Calculated properties

With r²SCAN, we obtain for Sc3AuZn8 (space group R3m) a density of states at the Fermi energy of 0.45 per eV per atom.

Calculations on MnCo2As (space group Fm-3m) with r²SCAN yield a density of states at the Fermi energy of 0.28 per eV per atom.

Calculations on NpOsPN (space group P4/nmm) with r²SCAN yield an enthalpy of formation of -1.09 eV per atom.

Calculations on hexagonal YCo2Al9 intermetallic (space group P6/mmm) with r²SCAN yield an Y 4d electron count per atom (filled states) of 1.9, an Y 4d-band center vs. EF (occupied states) of -2.49 eV, a Co 3d electron count per atom (filled states) of 8.2, a Co 3d-band center vs. EF (occupied states) of -2.40 eV, an Al 3p electron count per atom (filled states) of 2.2 and an Al 3p-band center vs. EF (occupied states) of -4.05 eV.

With r²SCAN, we obtain for orthorhombic ZrRuRhZn intermetallic (space group Pmmm) an enthalpy of formation of -0.60 eV per atom.

With r2SCAN+U, we obtain for sillenite Bi25FeO40 (space group P23) an enthalpy of formation of -1.36 eV per atom.

Calculations on CoPt2Cu (space group R-3m) with r²SCAN yield an ε2 at 3 eV excluding the intraband (Drude) term of 13 and an ε2 at 5 eV excluding the intraband (Drude) term of 5.2.

Calculations on cubic iron platinum oxide (Fe2Pt2O7) (space group Fd-3m) with r2SCAN+U yield an average volume per atom of 10.4 Å³/atom.

Calculations on Zr4PdAg (space group Cmmm) with r²SCAN yield an enthalpy of formation of -0.29 eV per atom.

With r²SCAN, we obtain for orthorhombic RuRh2Al8 intermetallic (space group Immm) (remark: metallic, and in good metals electrons carry most of the heat) a bulk-to-shear modulus ratio of 2.07, a longitudinal sound velocity vL of 6.79 km/s, a speed of sound (transverse waves) of 3.68 km/s, an average speed of sound of 4.11 km/s, a TD of 499 K and a κL,min of 1.3 W m⁻¹ K⁻¹.

Calculations on monoclinic ZnGa2Te2S2 (space group C2) with r2SCAN+rVV10 yield a shear modulus μ of 25.8 GPa, an E of 65.0 GPa, a Poisson's ratio of 0.26, a mass density of 4.89 g/cc, a bulk modulus (K) of 44.3 GPa and an elastic anisotropy index Aᵁ of 0.99.

Calculations on hexagonal titanium palladium nitride (Ti2PdN) (space group P63/mmc) with r²SCAN yield a Ti 3d electron count per atom (filled states) of 2.7, a Ti 3d-band center vs. EF (occupied states) of -2.60 eV, a Pd 4d electron count per atom (filled states) of 9.2, a Pd 4d-band center vs. EF (occupied states) of -3.44 eV, a N 2p electron count per atom (filled states) of 4.1 and a N 2p-band center vs. EF (occupied states) of -5.64 eV.